Calculated properties

According to DFT-HSE06, a neutral missing Se atom (v_Se) (site 2 of 4) in TaZr2HfSe8 (#10) (pure-element reservoirs, 24-atom supercell) (remark: doubtful: it includes the strain energy of another functional's geometry) has a defect formation energy of 3.46 eV.
According to HSE06+D3, a nanosheet of titanium disulfide (TiS2) (#186) (thickness of 3 layers) (remark: doubtful) has an electron affinity of 5.63 eV.
At the GAM level, Sn3P4(11-20) (#166) (d_slab = 10.2 Å) shows a work function of 4.42 eV.
According to PET-OMat-S (machine-learned potential), Bi2NiTi4 (#140) has an energy of formation of -0.28 eV/atom.